DFT results

polar o-ZrO2 co-doped on the cation sublattice with La (6.25%) and Ta (6.25%), (001) thin film under +2% biaxial strain, one quasirandom Zr28La2Ta2O64 supercell
functional: r2SCAN+rVV10
volume per cation site: 35.47 Å³
mean polar displacement of the anions from their fluorite sites: 0.249 Å
mean in-plane stress (positive if tensile): 7.2 GPa

wz-AlN with a cation-site Sc concentration of 27.1%, stress-free, one Al35Sc13N48 SQS, homogeneous ferroelectric reversal along the path through the layered-hexagonal nonpolar reference
functional: r2SCAN+rVV10
volume per cation site (at the transition state): 21.54 Å³
c/a ratio (at the transition state): 1.295
calculated band gap (at the transition state): 2.30 eV

wz-AlN with a cation-site Sc concentration of 29.2%, relaxed lattice parameters and positions (zero stress), one Al34Sc14N48 SQS, no configurational averaging
functional: r2SCAN+rVV10
volume per cation site: 22.73 Å³
c/a ratio: 1.545
mean internal parameter u: 0.3923

wurtzite AlN co-doped with Li (8.33% of cation sites) and P (8.33% of cation sites), relaxed lattice parameters and positions (zero stress), one Al40Li4P4N48 SQS, no configurational averaging
functional: r2SCAN+rVV10
volume per cation site: 20.62 Å³
c/a ratio: 1.597
mean internal parameter u: 0.3854

antipolar Pbca phase of ZrO2 with 18.8% Ge substitution on the cation sublattice, relaxed lattice parameters and positions (zero stress), one Zr26Ge6O64 SQS, no configurational averaging
functional: r2SCAN+rVV10
volume per cation site: 32.92 Å³

wurtzite AlN co-doped with Mg (4.17% of cation sites) and Ta (2.08% of cation sites), relaxed lattice parameters and positions (zero stress), one Al45Mg2TaN48 SQS, no configurational averaging
functional: r2SCAN+rVV10
volume per cation site: 21.05 Å³
c/a ratio: 1.596
mean internal parameter u: 0.3826

polar orthorhombic (Pca21) ZrO2 with Sc on 6.25% of the cation sites and compensating vacancies on 1.56% of the O sites, (111) film at 0% biaxial strain, one quasi-random Zr30Sc2O63 cell
functional: r2SCAN+rVV10
volume per cation site: 33.90 Å³
mean polar displacement of the anions from their fluorite sites: 0.271 Å
mean in-plane stress (positive if tensile): 0.0 GPa

wurtzite ZnO with Mg on 25% of the cation sites, with the dopants filling whole columns along c, stress-free, Zn36Mg12O48 cell
functional: r2SCAN+rVV10
volume per cation site: 23.43 Å³
c/a ratio: 1.598
mean internal parameter u: 0.3821

vacancy-compensated Hf-doped rocksalt AlN (Hf on 12.5% and vacancies on 4.17% of all cation sites), relaxed lattice parameters and positions (zero stress), one Al40Hf6N48 SQS, no configurational averaging
functional: r2SCAN+rVV10
volume per cation site: 17.57 Å³

o-ZrO2 (Pca21) with Ce on 12.5% of cation sites in a clustered arrangement, stress: 0, cell: Zr28Ce4O64, polarization switching: homogeneous, path: via tetragonal
functional: r2SCAN+rVV10
volume per cation site (at the transition state): 34.81 Å³
calculated band gap (at the transition state): 2.51 eV

sphalerite-type Ga0.75Sc0.25N with Al occupying 50% of the cation sublattice, relaxed lattice parameters and positions (zero stress), one Al24Sc12Ga12N48 SQS, no configurational averaging
functional: r2SCAN+rVV10
volume per cation site: 23.09 Å³

antipolar Pbca phase of ZrO2 with 3.12% cation-site Sc and 1.56% anion-site F substitution, relaxed lattice parameters and positions (zero stress), one Zr31ScO63F SQS, no configurational averaging
functional: r2SCAN+rVV10
volume per cation site: 33.63 Å³

monoclinic P21/c HfO2, pinned to the (111) surface mesh of the polar phase at +2% biaxial strain, own lowest-energy film orientation
functional: r2SCAN+rVV10
volume per cation site: 33.14 Å³
mean in-plane stress (positive if tensile): -2.5 GPa

layered hexagonal phase of AlN with a gadolinium cation fraction of 33.3%, constrained to stay flat, on a wurtzite-phase (0001) template at +1% epitaxial strain, single quasirandom Al32Gd16N48 supercell
functional: r2SCAN+rVV10
volume per cation site: 24.69 Å³
c/a ratio: 1.472
mean in-plane stress (positive if tensile): -13.0 GPa

layered hexagonal phase of Ga0.75Sc0.25N with an indium cation fraction of 12.5%, constrained to stay flat, relaxed lattice parameters and positions (zero stress), one Ga30Sc12In6N48 SQS, no configurational averaging
functional: r2SCAN+rVV10
volume per cation site: 24.02 Å³
c/a ratio: 1.336

zinc blende AlN with Zn on 25% of the cation sites and Ta on 12.5% of the cation sites, stress-free, one quasi-random Al30Zn12Ta6N48 cell
functional: r2SCAN+rVV10
volume per cation site: 22.44 Å³